Simulation summary

GGA-PBE predicts that the (11-20) surface of HfTaSi2 in R-3m (5.5 Å film) has an average DOS within approximately ±0.2 eV of the Fermi level of 0.662 states/eV per atom.
GGA-PBE gives a (11-20)-oriented rhombohedral In2GaAlSb4 surface in No. 160 (6.8-Å-thick slab) an ionization potential of 4.69 eV.
PW91 predicts that a (0001)-oriented 4H-Cu surface (10.3-Å-thick slab) (remark: doubtful: it includes the strain energy of another functional's geometry) has a surface energy γ of 1.23 J/m². Measurements on Cu (Fm-3m) find a mean surface energy of 1.725 J/m².
GGA-PBE predicts that a (11-20)-oriented rhombohedral PbCdTe2 surface in No. 166 (8.8-Å-thick slab) has an ionization potential of 4.71 eV.
SevenNet-0 (machine-learned potential) gives tetragonal YSiGeTaO8 in No. 82 an elastic Debye temperature θD of 454.8 K.
HSE predicts that Se substituting for Cl (Se_Cl) in a sheet of VOCl (Se doping level: 25%) has a total spin moment per cell of 7 μB and a maximum site-projected spin moment of 1.852 μB.
GGA-PBE predicts that a film, in (110) orientation, of LiAg (approximately 13 Å thick, with Hf on the outermost Li sites) has an electron work function of 3.86 eV.
GGA-PBEsol predicts that a (010)-oriented orthorhombic PdNiGe2 surface in No. 26 (6.0-Å-thick slab) has a surface energy γ of 1.67 J/m².
GGA-PBE gives a (010)-oriented orthorhombic NbWMo2 surface in No. 35 (4.5-Å-thick slab) an electron work function of 4.46 eV.
GGA-PBEsol predicts that In substituting for Sn (In_Sn) in Nb2CSn MAX phase (1 of 8 replaced) has a substitution energy of 0.09 eV.
optB88-vdW gives a (100)-oriented monoclinic AgIn surface in No. 12 (7.2-Å-thick slab) a theoretical Eg of 0.00 eV.
LDA gives a (010) film of CrAs (about 7 Å thick, with Sb for the outermost As) a net magnetic moment μ of 1.34 μB/atom.
WC gives cubic LiPd7 in No. 225 (remark: doubtful) an average DOS within approximately ±0.4 eV of the Fermi level of 1.155 states/eV per atom.
GGA-PBEsol predicts that a (100)-oriented monoclinic Sc4AlN5 surface in No. 12 (18.0-Å-thick slab) has an average nearest-neighbor distance of 2.104 angstrom, a vertical distance between the film's topmost and bottommost nuclei of 16.70 angstrom and a shortest nearest-neighbor distance of 1.877 angstrom.
LAK predicts that a (10-10)-oriented wurtzite ZnS surface (6.7-Å-thick slab) (remark: doubtful: it includes the strain energy of another functional's geometry) has a surface energy γ of 0.52 J/m².
MS2 predicts that a (11-20)-oriented rhombohedral LaAuO2 surface in No. 166 (7.8-Å-thick slab) has an electron affinity (EA) of 1.82 eV.
r²SCAN gives the (110) surface of CoPt2Cu in Pmmm (6.5 Å film) an average DOS within approximately ±0.2 eV of the Fermi level of 0.645 states/eV per atom and a maximum site-projected spin moment of 2.258 μB.
MACE-MPA-0 (machine-learned potential) gives a (001)-oriented B20 RhSn surface (10.2-Å-thick slab) a surface energy γ of 0.92 J/m².
GGA-PBE predicts that a (111)-oriented L12 LaPd3 surface (9.8-Å-thick slab) has an electron work function of 3.54 eV.
LDA predicts that a (100)-oriented tetragonal WMnAs surface in No. 129 (9.4-Å-thick slab) (remark: doubtful) has an average DOS within approximately ±0.2 eV of the Fermi level of 0.990 states/eV per atom.
GGA-PBE predicts that Ca substituting for K (Ca_K) (14-fold site) in monoclinic K2H4PN in No. 6 (1 of 8 replaced) has a substitution energy of -0.18 eV.
MACE-MPA-0 (machine-learned potential) predicts that a (10-11)-oriented rhombohedral Ag4Al surface in No. 166 (5.0-Å-thick slab) has a surface energy γ of 0.77 J/m².
GGA-PBE predicts that the (100) surface of Sr2TiSnO6 in I4/m (8.5 Å film) has an ionization potential of 6.08 eV.
vdW-DF-C09 gives SnGeBi4Te8 in C2/m an average electron effective mass of 0.12 m_0.
r²SCAN predicts that the (110) surface of CdO in F-43m (5.4 Å film) has an ionization potential of 5.66 eV.
GGA-PBEsol predicts that a (11-20)-oriented trigonal GaAl3As4 surface in No. 164 (5.6-Å-thick slab) has an ionization potential of 5.12 eV.
LDA predicts that a film, in (100) orientation, of WRuO4 (~10 Å thick ({110} of the parent tetragonal lattice), outermost O replaced by S) has an electron work function of 5.07 eV.
GGA-PBE gives the (110) surface of CoPd2Ni2 in I4mm (7.4 Å film) a net magnetic moment μ of 0.81 μB/atom.
GGA-PBE predicts that the (100) surface of NbMo in Cmmm (6.5 Å film) has a surface energy γ of 3.14 J/m².
HSE gives a (010)-oriented orthorhombic Al3AsSb2 surface in No. 44 (6.4-Å-thick slab) an ionization potential of 5.62 eV.
GGA-PBEsol predicts that a film, in (110) orientation, of PdAl (≈9-Å-thick layer) has an average DOS within approximately ±0.2 eV of the Fermi level of 0.395 states/eV per atom.
PBE+D3(BJ) gives a neutral Se vacancy in MoSSe in P-6m2 (24-atom cell) an average outward displacement of the defect's nearest neighbors of -0.049 angstrom and a largest atomic shift in the host crystal of 0.063 angstrom.